Ca-substituted wurtzite ZnS (33.3% cation-site substitution), fully relaxed Zn<sub>32</sub>Ca<sub>16</sub>S<sub>48</sub> supercell, one special quasi-random structure
functional: HSE06
remark: not checked against measurements
kt²: 17.8 %

(Mg, Sn)-codoped w-GaN with Mg on 16.7% and Sn on 16.7% of cation sites, fully relaxed Ga<sub>32</sub>Mg<sub>8</sub>Sn<sub>8</sub>N<sub>48</sub> supercell, one special quasi-random structure
functional: HSE06
remark: not checked against measurements
kt²: 3.4 %

wurtzite GaN with Ca on 4.17% of the cation sites and Ge on 4.17% of the cation sites, stress-free, one quasi-random Ga44Ca2Ge2N48 cell
functional: HSE06
remark: not checked against measurements
kt²: 1.8 %

(Be, Zr)-codoped w-GaN with Be on 25% and Zr on 25% of cation sites, fully relaxed Ga<sub>24</sub>Be<sub>12</sub>Zr<sub>12</sub>N<sub>48</sub> supercell, one special quasi-random structure
functional: PBEsol
remark: not checked against measurements
kt²: 6.0 %